Computed values

Na2AlGaTe4 (I-42m) by SevenNet-l3i5+D3(BJ) (machine-learned potential) -> bulk modulus 28 GPa
Hf2ZrCo3Zn3In3 (Imm2) by PET-OMat-S (machine-learned potential) -> bulk modulus 123 GPa
ordered Mg0.5Cd0.5Cu (Fm-3m, No. 225) by DFT (PBEsol) -> bulk modulus 94 GPa
InScO2 (R-3m, No. 166) by MACE-MPA-0 (machine-learned potential) -> bulk modulus 93 GPa
ordered Hg0.25Cd0.75S0.5Te0.5 (P3m1, No. 156) by DFT (PBEsol) -> bulk modulus 48 GPa
BaRhPO6 (P312, No. 149) by optPBE-vdW -> bulk modulus 110 GPa
ZrTi2Ru (P4/mmm, No. 123) by DFT (PBEsol) -> bulk modulus 145 GPa
CaInLiS3 (C2/m, No. 12) by PET-MAD-S 1.6 (machine-learned potential) -> bulk modulus 61 GPa
Y2SnS (R-3m, No. 166) by PET-OMAD-S (machine-learned potential) -> bulk modulus 76 GPa
CrCoNi2 (P4/mmm, No. 123) by DFT (PBEsol) (remark: doubtful) -> bulk modulus 230 GPa
Y2ScInO (P4/mmm, No. 123) by DFT (PBEsol) -> bulk modulus 94 GPa
ScZrIn (P63/mmc, No. 194) by PET-OMat-S (machine-learned potential) -> bulk modulus 74 GPa
CdY3C (Pm-3m, No. 221) by MACE-MPA-0 (machine-learned potential) -> bulk modulus 72 GPa
KAgTe (P-6m2, No. 187) by vdW-DF3-opt2 -> bulk modulus 27 GPa
Ra3SrTe4 (Cmmm, No. 65) by DFT (PBEsol) -> bulk modulus 31 GPa
In2Al3As5 (R-3m) by MACE-MPA-0 (machine-learned potential) -> bulk modulus 73 GPa
WCo2B4 (Immm) by DFT (PBEsol) -> bulk modulus 335 GPa
ordered Sc0.5In0.5N (Pmmn, No. 59) by DFT (PBEsol) -> bulk modulus 194 GPa
TlHPbF6 (P1) by SevenNet-0 (machine-learned potential) -> bulk modulus 17 GPa
MgLaPt2Zn2 (P-3m1, No. 164) by DFT (PBEsol) -> bulk modulus 105 GPa
Al4BAs4Sb (R3m, No. 160) by DFT (PBEsol) -> bulk modulus 71 GPa
Sn2Se5 (C2/m, No. 12) by DFT (PBEsol) -> bulk modulus 20 GPa
Zn3PCl2I (Pm, No. 6) by MACE-MPA-0+D3(BJ) (machine-learned potential) -> bulk modulus 32 GPa
Ca2Pd3Sn2 (R3m, No. 160) by PET-OMAD-S (machine-learned potential) -> bulk modulus 76 GPa
AgCuAl4 (P4/mcc) by DFT (PBEsol) -> bulk modulus 101 GPa
Al4PAsSb2 (I-42m) by DFT (PBEsol) -> bulk modulus 64 GPa
CaRh2Zn2B (P4/mmm, No. 123) by HSE06 hybrid DFT -> bulk modulus 119 GPa
InGa5P3As3 (P3m1, No. 156) by PET-MAD-S 1.6 (machine-learned potential) -> bulk modulus 68 GPa
Rb2AuCuSe2 (C2/m, No. 12) by DFT-LDA -> bulk modulus 24 GPa
Mg2Pt4Ag2B (I4/mmm, No. 139) by DFT (PBEsol) -> bulk modulus 166 GPa
Sc4P3Se (Pm-3m) by BEEF-vdW -> bulk modulus 93 GPa
SrHfNb2O8 (C2/m, No. 12) by HSE12s+SOC -> bulk modulus 55 GPa